First-principles data

When In4BiTe3 in No. 139 is calculated with r2SCAN meta-GGA, the unit-cell parameter a is 6.232 Å and the c-axis lattice parameter is 12.47 Å.
We ran DFT (PBEsol) on the (11-20) facet of CsO3Cl in No. 160 (6.3 Å thin film) and found that its specific surface energy is 0.1 J/m2.
We ran DFT (PBEsol) on the (100) facet of MgLa2 in No. 63 (3.8 Å thin film) and found that its calculated energy gap is 0.0 eV.
When CaMg5Se6 in No. 157 is calculated with DFT (PBEsol), the hole conductivity effective mass (directional harmonic mean) is 0.581 m0.